reaction Rh(Me-amd)(CO)2* → Rh(Me-amd)(CO)* + CO* on Rh(111) precovered with 23.5 B per nm², 1.57 nm² cell, Me-amd: N,N'-dimethylacetamidinate; rev-vdW-DF2 (remark: the layer has a lower arrangement that the search missed; the surface itself rearranges; the search may have missed a lower arrangement of the layer); length of the breaking Rh-C bond in the transition state: 3.06 Å; imaginary frequency of the transition state (magnitude, rigid slab): 52 cm^-1; net Bader charge of the adsorbate at the transition state: -1.93 e; zero-point energy correction to the forward activation energy: -0.10 eV
near-interface V_O in a ZrO2/SiO2/Si(001) heterostructure, interface 3 (2nd SiO2/ZrO2) + 0.1 Å into a-ZrO2, site bonded to 1 Si plus 2 Zr; hybrid DFT (HSE06) (remark: one site in one model); net spin polarization N↑ − N↓ in charge state +2: 0.00 μB; closest Zr–Zr distance across the vacancy at charge +2: 3.39 Å
TaN in P-6m2, no. 187, unsupported (10-10) film with a thickness of 3.05 nm, made, 24 atomic layers thick, inequivalent surfaces, Ta termination on top, current in the [0001] direction at 300 K; PBEsol + non-self-consistent spin-orbit coupling on rescaled r²SCAN geometries (remark: not checked against measurements); ballistic conductance per unit width: 7.51 G₀/nm; ballistic conductance normalised to cross-sectional area: 0.192 ×10¹⁵ S/m²; per-area ballistic conductance ratio (G/A)/(G/A)_bulk: 12.9; bulk-normalized conductivity (CRTA, same τ as bulk): 10.4
amorphous gallium-zinc oxide (1:2 Ga:Zn), O atom (bonded to 2 Ga and 2 Zn at 1.87 to 2.10 Å), sample 7, generated by quenching, no defect introduced; DFT (r2SCAN) (remark: such values missed their lab check; a learned potential made the glass); oxygen-17 quadrupolar coupling C_Q: -2.68 MHz; EFG asymmetry parameter η: 0.83
α-cristobalite SiO2(101) with 4.9 single silanols per nm², band of the bend of OH bonded to Si (mixed with the Si-O stretch of OH bonded to Si; motion of the slab's own bonds; the higher in wavenumber of 2 such; one mode per cell) at the reacting site after the step O-HfCl3* + iPrOH → O-HfCl2(OiPr)* + HCl (earlier: HfCl4 binds at O-H and loses Cl as HCl), 1.6 nm² cell; r²SCAN+rVV10 (remark: not checked against measurements; the product may have lower forms); infrared intensity per cell for polarization perpendicular to the surface: 1.0 km/mol
TiBr4* → TiBr3* + Br* on H-precovered, Al-terminated Al3Ti(110) (17.1 H/nm²), slab cell with a surface area of 1.4 nm²; optB88-vdW//rev-vdW-DF2 (remark: the same calculation in rev-vdW-DF2 missed its lab check on clean surfaces' barriers; the layer rearranges into a higher form than its reference, and a lower one may exist; the search may have missed a lower arrangement of the layer; any barrier to entering the layer is left out); ETS relative to the gas-phase reactant: -0.86 eV
an intermediate of the gas-phase addition MoO2(acac)2 + BH3 → MoH(O)(BH2O)(acac)2, singlet, with both the old and the new bonds; acac: acetylacetonate; ωB97X-D3(BJ); interatomic distance R(B-H) for the bond cleaved during the reaction: 1.36 Å; Mayer bond order of the reaction's scissile B–H bond: 0.46; r(Mo–H) for the bond made in the reaction: 1.81 Å; Mayer bond order of the new Mo–H bond made by the reaction: 0.53; r(B–O) for the bond made in the reaction: 1.44 Å; Mayer bond order of the new B–O bond made by the reaction: 0.92
F-terminated m-HfO2(-111) (18.3 F nm⁻²), Al atom (bonded to 2 C, and to F of the surface) of intact adsorbed AlMe3, surface coverage 0.76 nm⁻²; r²SCAN ΔSCF on r²SCAN+rVV10 geometries (remark: its lab check passed, but had no case like this; the surface is metastable, as it has a lower form; partly dissociated, with a bond stretched by over 18%; its calibration, in a metal, may not carry over; at best metastable, as a reacted form is lower; a bond of the surface opens); EB(Al 2p3/2) (adsorbate-free surface E_vac = 0, calibrated to one experimental line): 80.42 eV
amorphous In-Ga-Zn oxide (In:Ga:Zn = 1:3:2), O atom (bonded to 1 In, 1 Ga and 2 Zn; 3.75 Å from the defect) at an O vacancy with one H 2.6 Å away (charge -1; as H on metal; the missing O was bonded to 1 Ga and 3 Zn; the metals nearest to the vacant site are Ga at 1.5 Å, Zn at 1.7 Å, Zn at 1.8 Å, Zn at 3.0 Å and Ga at 3.3 Å); HSE06 on r²SCAN geometries (remark: such values missed their lab check; a learned potential made the glass; metals trap two of the electrons, and in HSE06 such forms are almost never as stable as charge +1; the sign means little, as η is near 1); oxygen-17 quadrupolar coupling C_Q: -1.49 MHz
a free-standing (001) film of 6 cation layers cut from θ (C2/m) Al2O3, indexed on a 11.8 × 2.9 × 5.6 Å cell, in-plane lattice relaxed, with areas as cut, bare; LDA on r²SCAN+rVV10 geometries (remark: not checked against measurements); E_surf (mean of both faces): 2.13 J/m2
4H-SiC, pair made of a F interstitial defect and Cl incorporated on the C sublattice, at a hexagonal (h) C lattice site, total spin moment 0 μB in the 0 charge state and 1 μB in the -1 charge state, a metastable rather than ground state in the 0 charge state; DFT (r2SCAN); configuration coordinate displacement ΔQ for the 0/-1 transition: 1.51 amu^½ Å; largest single-atom relaxation between charge states 0 and -1: 0.24 Å
wurtzite AlN in P63mc, Zr on Al's site next to interstitial H, charge +1, spin 1/2, about Cs symmetry, nucleus: Zr with 5 N at 2.04 to 2.90 Å and 1 H at 2.09 Å, part of the defect, 2.09 Å from the atom with the most spin; PBEsol on HSE06 geometries (remark: this charge is never the stable one; the sign means little, as η is near 1); e²qQ/h (⁹¹Zr): -25.7 MHz
baddeleyite (ZrO2), C incorporated on the O sublattice, 4-fold Zr-coordinated O site, mean distance 2.21 Å, total magnetic moment 1 μB for q = +1 and 0 μB for q = 0, metastable configuration for q = +1; hybrid DFT (HSE06) (remark: one charge is never the lowest (negative U); such values missed their lab check); ΔE_rel at q = +1, initial geometry q = 0: 1.21 eV; Huang–Rhys factor in charge state +1, starting from the geometry of charge state 0: 33; effective phonon energy at charge +1, +1/0 configuration coordinate: 32 meV; ΔE_rel at q = 0, initial geometry q = +1: 1.14 eV; Huang–Rhys factor in charge state 0, starting from the geometry of charge state +1: 30; effective phonon energy at charge 0, +1/0 configuration coordinate: 32 meV
amorphous gallium-zinc oxide (5:1 Ga:Zn), Ga atom (neighbours O at 1.86, 1.95, 1.98 and 2.25 Å; H at 1.55 Å; nearest metal Ga at 3.02 Å; 1.55 Å from the defect) at an O vacancy holding one H (charge -1; as H on metal; the missing O was bonded to 3 Ga; nearest metals Ga at 1.9 Å, Ga at 2.0 Å, Ga at 2.5 Å, Ga at 2.9 Å and Zn at 3.0 Å); HSE06 on r²SCAN geometries (remark: such values missed their lab check; a learned potential made the glass; metals trap two of the electrons; includes a lasting rearrangement of the glass); ⁷¹Ga quadrupole coupling C_Q (eQV_zz/h): -37.9 MHz; EFG asymmetry parameter η: 0.51
single W adatom on Cu(111) with 0.25 ML Mg substituted into the top layer; DFT-PBEsol (remark: the same calculation in r2SCAN+rVV10 missed its lab check on metal adatoms; functionals disagree on its spin; the added element's arrangement is assumed); adsorption energy relative to the free atom (negative = bound): -4.175 eV
interface-adjacent H interstitial at the coherent In0.5Ga0.5As/InP(001) heterointerface, 8.9 Å into the In0.5Ga0.5As from interface 1, bonded to 1 As at charge +1, bonded to 1 Ga at charge -1, Fermi level at the VBM of In0.5Ga0.5As, against H2 molecules; HISS (remark: one site in one model; not checked against measurements); E_f (q = +1): 0.44 eV; E_f (q = 0): 1.71 eV; E_f (q = -1): 2.35 eV